Simulation summary

| crystal | space group | functional | shear modulus [GPa] | Young's modulus [GPa] |
|---|---|---|---|---|
| BaNiO3 | P63cm | LDA | 39 | 102 |